- RbLiOsCl₆ (space group P312): r²SCAN+rVV10 other spins edge below the valence band top 0.51 eV, other spins edge above the conduction band bottom 1.90 eV
- SmGdV₂O₈ (space group I-4m2): DFT-r2SCAN other spins edge below the valence band top 0.01 eV, other spins edge above the conduction band bottom 0.06 eV
- barium gadolinium tantalate (Ba₂GdTaO₆) (space group Fm-3m): DFT-r2SCAN other spins edge below the valence band top 0.15 eV, other spins edge above the conduction band bottom 0.23 eV
- BiMnCl6 (space group C2): r²SCAN+U+rVV10 other spins edge below the valence band top 0.33 eV, other spins edge above the conduction band bottom 2.74 eV
- MnRhGeO₆ (space group P4₂nm): r²SCAN+U other spins edge below the valence band top 0.30 eV, other spins edge above the conduction band bottom 1.07 eV
- PdTaF₆ (space group I4/mmm): DFT-r2SCAN other spins edge below the valence band top 0.64 eV, other spins edge above the conduction band bottom 1.31 eV
- PtAuF₆ (space group P-1): DFT-r2SCAN other spins edge below the valence band top 0.15 eV, other spins edge above the conduction band bottom 1.21 eV
- C₁₄H₂₀MnN₂O₁₀ (space group P-1): r²SCAN+rVV10 other spins edge below the valence band top 1.62 eV, other spins edge above the conduction band bottom 0.05 eV